Simulation summary

[rev-vdW-DF2] the reaction WOCl4* → WCl4* + O* on Si-terminated tetragonal WSi2(112) precovered with 6.4 Cl per nm², 1.24 nm² cell (remark: the layer has a lower arrangement that the search missed; the saddle has no imaginary mode on a rigid slab; the surface itself rearranges; the layer rearranges into a higher form than its reference, and a lower one may exist; may include a further rebuilding of the surface; DFT didn't follow the whole path; the saddle is mainly another motion than the bond's breaking): W-O distance in the transition state (breaking bond) = 1.91 Å, net Bader charge on the adsorbate in the transition state = -1.10 e, zero-point correction to the forward barrier = -0.02 eV